DFT results

amorphous In-Ga-Zn oxide (In:Ga:Zn = 2:1:3), Zn atom (neighbours O at 1.89, 1.90, 2.02 and 2.02 Å; nearest metal Ga at 2.88 Å; 2.48 Å from the defect) at interstitial H (charge +1; as a hydroxyl; nearest metals Zn at 2.5 Å, Zn at 2.5 Å, In at 2.7 Å, Zn at 2.7 Å and In at 3.0 Å) by r2SCAN (remark: not checked against measurements; a learned potential made the glass; without the cell's charged background, about 0.2 eV higher per unit of positive charge; with the core hole its sign may differ) → initial-state Zn 1s core-level shift (CLS) from the mean Zn binding energy in the defect-free film 0.25 eV, Zn 1s binding energy shift without final-state effects, relative to the same atom in the absence of the defect 0.38 eV